clean Si(100) p(2×2) with asymmetric dimers, etch step SF6(g) → 3 F (each on 1 Si) + SF3 (on 1 Si) (SF6 breaking its S-F bond), 1.18 nm² cell / RPBE//r2SCAN+rVV10 (remark: not checked against measurements) / energy of adsorption before the reaction step (negative if bound): 0.15 eV / reaction energy from the separated reactants to the product: -7.85 eV
trimethylsilylated α-cristobalite SiO2(101) with 2.4 OSiMe3 and 2.4 OH per nm², etch step (*O)Si(CH3)3 + FNO(g) → (*O)SiF(CH3)2 + CH3(NO)(g) (FNO replacing CH3), 1.63 nm² cell / HSE06-D3(BJ)//r2SCAN+rVV10 (remark: not checked against measurements) / energy of adsorption before the reaction step (negative if bound): -0.10 eV / ΔE_r from isolated reactants to desorbed products: -2.00 eV / E_rxn at the best site found, isolated reactants to isolated products: -2.25 eV